First-principles data

[r2SCAN meta-GGA] amorphous InGaZnO4 quenched at 270 K/ps, O atom (bonded to 2 In and 1 Zn; 3.36 Å from the defect) at an O vacancy (charge 0; the missing O was bonded to 1 In, 1 Ga and 2 Zn; nearest metals Zn at 1.8 Å, Ga at 1.9 Å, In at 2.0 Å, Zn at 2.5 Å and Zn at 3.7 Å) (remark: such values missed their lab check; a learned potential made the glass): quadrupole coupling C_Q of ¹⁷O = 5.55 MHz, field-gradient asymmetry η = 0.14